Computed values

Within GW (G₀W₀@r²SCAN), the beryllium mercury zinc telluride BeHg₂ZnTe₄ [R3m] is found to have a calculated smallest direct gap of 0.852 eV.
BaLaAgS3 [Cmcm] was studied in r2SCAN, where its calculated smallest direct gap equals 2.459 eV.
Within SG4, TiPtO4 [I41md] is found to have a calculated smallest direct gap of 0.660 eV.
Within r2SCAN, rock-salt SnTe (-0.75% uniaxial strain along [001]) (remark: doubtful: the gap is so narrow that the bands may be crossed or inverted) is found to have a calculated smallest direct gap of 0.073 eV. In experiments on unstrained SnTe (Fm-3m), the band gap is 0.3 eV (0 K).